Calculations on the etch step (*O)3SiH + HF(g) → (*O)3SiF + H2(g) (HF replacing H) on α-cristobalite SiO2(101) with 4.9 Si-H per nm² (1.63 nm² cell) with transition-state theory on RPBE//r2SCAN+rVV10 (remark: r2SCAN+rVV10 missed its lab check on barriers) yield a log10 of the rate of crossing the barrier in s⁻¹ (from the gas at 1 Torr, per free site, 25 °C) of -22.4, a log10 of the rate of crossing the barrier in s⁻¹ (from the gas at 1 Torr, per free site, 250 °C) of -11.5 and a log10 of the rate of crossing the barrier in s⁻¹ (from the gas at 1 Torr, per free site, 600 °C) of -5.7. Calculations on the ligand transfer F* + HCl → Cl* + HF, which hands Cl to the added Zr atom (originally bonded to 6 F) on β-ZrF4(100) with one added ZrF4 unit (1.54 nm² cell) with transition-state theory on HSE06-D3(BJ)//r2SCAN+rVV10 (remark: r2SCAN+rVV10 missed its lab check on barriers; the products lie above the transition state; the saddle may be that of another motion) yield a log10 of the rate of crossing the barrier in s⁻¹ (from the gas at 1 Torr, per free site, 350 °C) of 4.7, a log10 of the rate constant of crossing the barrier in s⁻¹ (from the adsorbed state, 150 °C) of 10.9, a log10 of the rate constant of crossing the barrier in s⁻¹ (from the adsorbed state, 250 °C) of 11.2 and a log10 of the rate constant of crossing the barrier in s⁻¹ (from the adsorbed state, 350 °C) of 11.4.